First-principles data

reaction Hf(HN(CH3)2)(N(CH3)2)2(NH2)* → Hf(N(CH3)2)2(NH2)* + HN(CH3)2* on Hf/N-terminated HfN(100)
functional: r2SCAN+rVV10//rev-vdW-DF2
remark: this method puts whole depositions too far uphill
ΔE_rxn (species adsorbed separately): -0.09 eV

*Al(CH3)3Cl + *NiCl → *Al(CH3)2Cl + *Ni(CH3)Cl on Al-terminated NiAl(100)
functional: RPBE//rev-vdW-DF2
remark: this method puts whole depositions too far uphill; a bond is so stretched that an adsorbate may be little more than its pieces
ΔE_rxn (species adsorbed separately): -0.75 eV

otherwise clean Ge(001)-2×1, reaction AsH* → As* + H* (decomposition of an adsorbed fragment; the group's H moves to a surface Ge atom that is three or more bonds from its site) bridging neighbouring atoms of two dimers in one row (Ge and Ge), 2.56 nm² cell
functional: RPBE//r2SCAN+rVV10
remark: not checked against measurements; other bonds change too; the surface rearranged as it relaxed
ΔE_rxn: -0.18 eV

CH2CH2I* → CH2CHI* + H* on Pt(111)
functional: optB88-vdW//rev-vdW-DF2
remark: not checked against measurements
ΔE_rxn (species adsorbed separately): -0.12 eV

TiSi2O6 glass, reaction Si-O + H2O → Si-OH + H-O of one molecule with one Si-O bond, attack at the Si of one SiO4 unit, 1.61 Å bond taken as typical, leaving O shared by 2 Si with a bridging angle of 155°
functional: rev-vdW-DF2 on r2SCAN+rVV10 geometries
remark: the same calculation in r2SCAN+rVV10 missed its lab check on reaction energies; a learned potential made the glass; other bonds change too; the search is unsure in glasses with a metal
ΔEr with respect to the isolated gas molecule and the empty glass host (exothermic if < 0): -0.13 eV

hydrogenated amorphous silicon carbonitride (SiCN:H) with 21% H (modelled as Si46N32C26H28), reaction Si-H + HBr → Si-Br + H2 of one molecule with one Si-H bond, at one 1.49 Å bond picked for a low transition state, with the attacked Si bonded to H at 1.49, N at 1.81, C at 1.94 and C at 2.13 Å, and the leaving H to 1 Si
functional: r2SCAN+rVV10
remark: this method missed its lab check on reaction energies; the glass is a bond-switching model; this glass's gap and easiest reactions may be those of defects
reaction energy (relative to the gas-phase molecule and pristine glass, by-product in the gas phase, negative if exothermic): -0.80 eV

OH-covered bixbyite In2O3(111), bridging OH site density 3.4 per nm², reaction OH* + HCOOH → O2CH* + H2O (surface group's replacement), in-plane supercell area 1.78 nm²
functional: ωB97M-V//r2SCAN+rVV10
remark: not checked against measurements
reaction energy at the most stable site found, from separated reactants to separated products: -0.98 eV

otherwise H-covered Ge(110), reaction I* + H* → HI(g) (recombinative desorption) at two bonded surface atoms (Ge-I and Sn-H), 1.36 nm² cell
functional: HSE06-D3(BJ)//r2SCAN+rVV10 with a ωB97M-V cluster correction
remark: not checked against measurements
reaction energy including product desorption: 2.12 eV
reaction energy to the adsorbed products, before desorption: 1.63 eV
product desorption energy: 0.50 eV

bond scission HCHO(a) → HCO(a) + H(a) on Mo(110) with an ethylbenzene adlayer of 1.7 molecules/nm², 1.75 nm² cell, PhEt: ethylbenzene
functional: RPBE//rev-vdW-DF2
remark: not checked against measurements; the search may have missed a lower arrangement of the layer
ΔE_rxn (species adsorbed separately): -0.46 eV

GeO2 glass, reaction Ge-O + NH3 → Ge-NH2 + H-O of one molecule with one Ge-O bond, site selected for a low-lying product state, Ge–O distance 1.76 Å, first shell of 4 O for the attacked Ge and 2 Ge for the leaving O, Ge–O–Ge = 142°
functional: rev-vdW-DF2 on r2SCAN+rVV10 geometries
remark: the same calculation in r2SCAN+rVV10 missed its lab check on reaction energies; a learned potential made the glass
ΔEr with respect to the isolated gas molecule and the empty glass host (exothermic if < 0): -0.78 eV

elementary step Me-amd* + O* → CH3NC(CH3)NCH2* + OH* on the Co(0001) surface, Me-amd: N,N'-dimethylacetamidinate
functional: RPBE//rev-vdW-DF2
remark: not checked against measurements
ΔE_rxn (species adsorbed separately): 0.32 eV

Si4O5N2 glass, reaction Si-N + HBr → Si-Br + H-N of one molecule with one Si-N bond, single representative site, d(Si–N) = 1.73 Å, attacked Si coordination: 2 O + 2 N, leaving N coordination: 3 Si, ∠Si–N–Si = 107° and 129° to the breaking bond
functional: r2SCAN+rVV10
remark: this method missed its lab check on reaction energies; a learned potential made the glass; the attacked bond doesn't fully break
ΔEr with respect to the isolated gas molecule and the empty glass host (exothermic if < 0): 1.39 eV

formation of Ti(NH2)* and CH3CH(CH3)OH* from Ti(CH3CH(CH3)OH)(NH2)* on TiN(100) terminated by both N and Ti atoms
functional: r2SCAN+rVV10//rev-vdW-DF2
remark: this method puts whole depositions too far uphill
ΔE_rxn (species adsorbed separately): 0.26 eV

scission of surface-bound Al(C2H5)3F into surface-bound Al(C2H5)2F and C2H5 on the Al/Ru termination of RuAl(110)
functional: optB88-vdW//rev-vdW-DF2
remark: this method puts whole depositions too far uphill; a bond is so stretched that an adsorbate may be little more than its pieces
ΔE_rxn (species adsorbed separately): -0.56 eV

decomposition of chemisorbed or physisorbed CH3N to surface-bound CH2N and H on Si/Ti-terminated Ti5Si3(0001)
functional: rev-vdW-DF2
remark: not checked against measurements; the program warned about an electronic state
ΔE_rxn (species adsorbed separately): -0.65 eV

the reaction N2H4* → NH2NH* + H* on Ru(0001) precovered with 2.9 CH2CHCH2 per nm², 1.02 nm² cell
functional: rev-vdW-DF2
remark: not checked against measurements
ΔE_rxn (species adsorbed separately): -0.86 eV